DFT results

formula & symmetry & method & remark & result \\
\hline
Au$_4$InSb & No. 8 & r2SCAN & - & elastic stiffness constant C$_{46}$ -4.0 GPa \\
La$_2$Rh$_9$B$_6$ & No. 191 & r2SCAN & metallic, and in good metals electrons carry most of the heat & Pugh ratio (K/G) 2.08; longitudinal sound velocity 6.22 km s⁻¹; transverse speed of sound 3.37 km s⁻¹; mean sound speed 3.76 km s⁻¹; θ$_D$ 466 K; κ$_{min}$ 1.2 W/(m K) \\